crystal  symmetry  case  functional  result
Ag2CuAl3  P3m1  neutral H interstitial, 24-atom cell  GGA-PBEsol  density of states within about 0.4 eV of the Fermi level 0.292 states/eV per atom
Al5Ni2Co2Ir  #160  -  revTPSS  density of states within about 0.4 eV of the Fermi level 0.405 states/eV per atom; spin polarisation near the Fermi level -7.97 %; largest spin moment on one atom 0.885 μB
NbTaN2  #187  vanadium-on-tantalum substitution, with 25% vanadium  GGA-PBEsol  density of states within about 0.4 eV of the Fermi level 0.217 states/eV per atom
Ni4Si3Ge  #6  -  GGA-PBE  density of states within about 0.4 eV of the Fermi level 0.283 states/eV per atom
NiMnP  #189  neutral phosphorus antisite on the manganese site, 27 atoms per supercell  GGA-PBE  density of states within about 0.4 eV of the Fermi level 0.655 states/eV per atom; spin polarisation near the Fermi level -27.30 %; net spin moment of the cell 17.11 μB; largest spin moment on one atom 2.254 μB
C15 TaV2  Fd-3m  neutral H interstitial, 24-atom cell  GGA-PBEsol  density of states within about 0.4 eV of the Fermi level 1.196 states/eV per atom
Ta3CN2  #8  -  r²SCAN  density of states within about 0.4 eV of the Fermi level 0.405 states/eV per atom
rutile VO2  -  neutral vanadium vacancy, 24 atoms per supercell  GGA-PBEsol  density of states within about 0.4 eV of the Fermi level 0.383 states/eV per atom; spin polarisation near the Fermi level 9.38 %; largest spin moment on one atom 0.248 μB